First-principles data

With HSE06, we obtain for F substituting for N (next to 2 Nb and 3 Ta) in TaNbN2 (space group P321) (1 in 18) a DOS within ~0.4 eV of EF of 0.190 states/eV per atom.
Calculations on Ta substituting for Ti in TiAl2 (space group I41/amd) (1 in 8) with HISS yield a DOS within ~0.4 eV of EF of 0.328 states/eV per atom.
Calculations on a neutral vacancy on the nickel sublattice (V_Ni) in MoNi4Pt (space group F-43m) (24-atom supercell) with MS0 yield a DOS within ~0.4 eV of EF of 0.909 states/eV per atom.
With r²SCAN+SOC, we obtain for AsTi2 (space group Pnma) a DOS within ~0.4 eV of EF of 0.778 states/eV per atom.